Calculations on the band of the antisymmetric Si-O stretch of O bonded to two Si (one mode per cell) at the reacting site before the step O-H* + O-SiCl3* → (O)2SiCl2* + HCl (earlier: SiCl4 binds at O-H and loses Cl as HCl) on OH-terminated amorphous SiO₂ (4.1 OH nm⁻²) (simulation cell of 1.5 nm²) with rev-vdW-DF2 (remark: not checked against measurements; one small patch, and a learned potential made the glass) yield an absolute IR intensity A per cell (E-field perpendicular to the surface) of 130 km/mol.

With rev-vdW-DF2, we obtain for the band of the antisymmetric stretch of H bonded to B and Ge (mixed with the symmetric stretch of H bonded to B and Ge; one mode per cell) at the reacting site after the step B2H6(g) → BH3* + BH3(g) (at the two atoms of one dimer (bare Ge and bare Ge)) on otherwise H-covered Si(001)-2×1, with its top layer of Ge (simulation cell of 2.4 nm²) (remark: not checked against measurements; the product may have lower forms) an absolute IR intensity A per cell (E-field perpendicular to the surface) of 19 km/mol.

Calculations on the band of the symmetric N-H stretch of hydrogen-bonded NH2 bonded to Si (one mode per cell) at the reacting site after the step N-H* + HfCp(NMe2)3 → N-Hf(C5H5)(NMe2)2* + HNMe2 on β-Si₃N₄(0001) surface terminated with 6.0 NH₂ and 6.0 NH per nm² (simulation cell of 1.5 nm²) with rev-vdW-DF2 (remark: not checked against measurements; the product may have lower forms) yield an absolute IR intensity A per cell (E-field perpendicular to the surface) of 34 km/mol.